* LiMg2Ag(1 1 0) surface (Fm-3m, No. 225), 4.7 Å thick film: SevenNet-l3i5 (machine-learned potential) surface formation energy 0.53 J/m2
* zinc-blende gallium mononitride(1 1 0) surface (F-43m, No. 216), 6.4 Å thick film: r2SCAN+SOC (remark: doubtful: it includes the strain energy of another functional's geometry) surface formation energy 2.00 J/m2
* Co2NiSi6(10-10) surface (P-3m1, No. 164), 9.8 Å thick film: DFT-PBE (remark: doubtful: it includes the strain energy of another functional's geometry) surface formation energy 1.90 J/m2
* LiAg2Cd(1 1 0) surface (P4/mmm, No. 123), 6.8 Å thick film: DFT-PBEsol surface formation energy 0.82 J/m2
* cubic SbNa3(1 1 0) surface, 10.7 Å thick film: DFT-PBE surface formation energy 0.33 J/m2
* Cd5SSe2Te2(11-20) surface (R3m, No. 160), 6.7 Å thick film: DFT-PBE surface formation energy 0.24 J/m2
* CuTiGe(1 0 0) surface (Cmcm, No. 63), 3.8 Å thick film: PET-MAD-S 1.6 (machine-learned potential) surface formation energy 1.77 J/m2
* Si2CGe (P63mc), (10-10) surface, 14.7 Å film: SevenNet-0 (machine-learned potential) surface formation energy 0.38 J/m2
* InGaPAs (R3m), (11-20) surface, 8.1 Å film: DFT-PBE (remark: doubtful: it includes the strain energy of another functional's geometry) surface formation energy 0.44 J/m2
* WNi4 (I4/m), (001) surface, 3.6 Å film: MACE-MPA-0 (machine-learned potential) surface formation energy 2.60 J/m2
* RuNi (R-3m), (10-10) surface, 5.3 Å film: SevenNet-l3i5 (machine-learned potential) surface formation energy 2.35 J/m2
* In3Al2As2Sb3 (R3m), (11-20) surface, 4.4 Å film: DFT-PBE surface formation energy 0.32 J/m2
* MnNbC2(10-10) surface (P6_3/mmc, No. 194), 12.2 Å thick film: DFT-PBEsol (remark: doubtful) surface formation energy 2.34 J/m2
* TaNbO5(0 1 0) surface (P2_1/m, No. 11), 9.6 Å thick film: r2SCAN+D3(BJ)-ATM surface formation energy 0.99 J/m2
* hcp elemental cadmium(0001) surface (P6_3/mmc, No. 194), 7.9 Å thick film: DFT-PBE surface formation energy 0.20 J/m2; vs experiment: Cd (phase not stated): mean surface energy 0.675 J/m² (563 to 573 K)
* RuNiGe2 (P21), (100) surface, 14.3 Å film: DFT-PBE surface formation energy 1.40 J/m2